With binary-encounter-Bethe (BEB) theory on Hartree-Fock orbitals with an ωB97M-V threshold, we obtain for gaseous MoO2(NMe2)2 (name: bis(dimethylamido)dioxomolybdenum) (remark: not checked against measurements; Hartree-Fock's electronic state may differ from DFT's) a total electron-impact ionization cross section at the peak of 21.0 Å² and an incident electron energy at maximum ionization cross section of 84 eV.
With HSE06 on r2SCAN geometries, we obtain for an H atom (neighbours Ga at 1.60 Å (which has 3 O); nearest O at 2.80 and 2.90 Å) at an O vacancy holding one H (charge +1; as H on metal; the missing O was bonded to 2 In and 1 Ga; nearest metals Ga at 1.8 Å, In at 2.3 Å, In at 2.4 Å, Ga at 3.3 Å and In at 3.4 Å) in low-density amorphous structure of InGaZnO₄ at 5.24 grams per cubic centimetre (remark: such values missed their lab check, which had only other elements; a learned potential made the glass) an electric quadrupole coupling constant C_Q of the ²H nucleus of 0.069 MHz and an EFG tensor asymmetry of 0.03.
With r2SCAN+rVV10 on rev-vdW-DF2 geometries, we obtain for an ordered monolayer of the carboxylic acid C12H24O2 (R-COOH → RCOO* + ½ H2, R = undecyl) on bare Ru(0001) (3.97 molecules per nm², 1 per cell) (remark: not checked against measurements) a ΔE_rxn per molecule (vs uncoated surface + gas, negative if favourable) of -2.30 eV and a substrate work function before coating of 5.17 eV.
With HSE06 on r2SCAN+rVV10 geometries, we obtain for a free-standing (001) film of 6 cation layers cut from non-polar orthorhombic (Pbcn) HfO2 (indexed on a 4.9 × 5.7 × 5.2 Å cell, with 1 H2O taken up on each face per 28 Å² cell) (remark: not checked against measurements; sensitive to the arrangement of H; the k-mesh can miss a band edge) an ionisation energy I (mean of top and bottom faces) of 7.26 eV, an EA (average of both surfaces) of 1.29 eV and a theoretical band gap (counting any surface states) of 6.0 eV.
With LAK on r2SCAN geometries, we obtain for a Ga atom (bonded to 4 O; 3.85 Å from the defect) at interstitial H (charge -1; as H on metal; nearest metals In at 1.7 Å, Ga at 2.5 Å, Ga at 2.6 Å, Ga at 3.3 Å and Ga at 3.3 Å) in amorphous indium gallium zinc oxide with an atomic ratio of In:Ga:Zn = 2:2:1 (remark: such values missed their lab check; a learned potential made the glass; the structure isn't a minimum in HSE06; usually not the lowest form at this charge) a ⁷¹Ga C_Q of 17.1 MHz.
With detailed balance with unit sticking on rev-vdW-DF2, we obtain for CH₄ adsorbed on the Ir (111) facet (remark: this method missed its lab check on binding energies) a log10(kd/s⁻¹) for desorption at 200 °C of 11.4, a log10(kd/s⁻¹) for desorption at 300 °C of 11.5 and a log10(kd/s⁻¹) for desorption at 400 °C of 11.5.
With rev-vdW-DF2//r2SCAN+rVV10, we obtain for the reaction Al* + NH3(g) → Al(NH3)* at a top Al atom (originally bonded to 5 F) on α-AlF₃ (112̄0) (1.39 nm² slab cell) (remark: not checked against measurements) a reaction energy of the ligand's uptake of -2.04 eV.
Calculations on the etch step (*Si)2(*SiH)Si(OH) + H2O(g) + H2O(g) → (*Si)(*SiH)Si(OH)2 + *SiH + H2O(g) (H2O breaking the Si-Si back bond, with a second H2O as the proton's relay) on Si(100)-(2×1) with one OH and one H on each dimer, all OH on the same side of the dimer row (1.18 nm² slab cell) with transition-state theory on r2SCAN+rVV10 (remark: this method missed its lab check on barriers; a higher saddle may lie on the way) yield a log10 of the first-order rate constant in s⁻¹ for reaction of the adsorbed reactant at 25 °C of -14.9, a log10 of the first-order rate constant in s⁻¹ for reaction of the adsorbed reactant at 250 °C of -3.5 and a log10 of the first-order rate constant in s⁻¹ for reaction of the adsorbed reactant at 600 °C of 2.6.